Calculated properties

| Compound | Space group | Functional | Theoretical density [g/cc] | Formation energy with respect to competing phases [meV atom⁻¹] | Cohesion energy [eV atom⁻¹] | D(E$_{F}$) [per eV per atom] |
|---|---|---|---|---|---|---|
| ReOCl$_{2}$ | C2/m, No. 12 | r2SCAN+rVV10 | 6.08 | 87 | 4.48 | 0.30 |